First-principles data

hexagonal CN₄Zr₅ (space group No. 187) by MACE-MPA-0 (machine-learned potential) → bulk modulus 235 GPa